Computed values

* BNbSe in #166, +1.5% uniaxial strain along [1-100], other dimensions held: r²SCAN+D3(BJ) min. optical phonon freq. at Γ (imag. as negative) 102.0 1/cm
* AlBr<sub>4</sub>Cu in #82: HSE06 (remark: doubtful) hole eff. mass (directional harmonic avg.) 2.740 m₀
* Cu<sub>10</sub>InSn in #12, -0.8% biaxial strain in the (010) plane: r²SCAN D(E) averaged from about 0.4 eV below to about 0.4 eV above E<sub>F</sub> 0.269 states/eV per atom, strain energy per atom 1.110 meV per atom, average in-plane normal stress (+ tensile, − compressive) -1.458 GPa
* CHf<sub>3</sub>N<sub>3</sub>Zr in #221: r²SCAN a-axis lattice constant 4.569 angstrom, crystallographic density D<sub>x</sub> 11.85 g/cm³, average nearest-neighbor distance ⟨d<sub>NN</sub>⟩ 2.285 angstrom, shortest center-to-vertex distance in the Hf coordination polyhedron 2.285 angstrom, longest Hf bond length in the first coordination shell 2.285 angstrom
* Y2LuCrO in P4/mmm, at 15 GPa: MACE-MPA-0 (machine-learned potential) (remark: without LO-TO splitting) ω<sub>max</sub>(Γ) 453 1/cm
* C<sub>3</sub>Pb<sub>2</sub>Si<sub>3</sub> in #6: r²SCAN ΔE<sub>f</sub> 0.33 eV per atom
* wurtz-stannite AgCd2GaSe4 in Pmn21: PBEsol average volume per atom 26.2 Å3/atom
* Ga2S2Te in I41md, -3% uniaxial strain along [100]: PBEsol min. optical phonon freq. at Γ (imag. as negative) 48.01 1/cm, one-third of the trace of the high-frequency dielectric tensor 6.955, n<sub>∞</sub> (orientational average) 2.637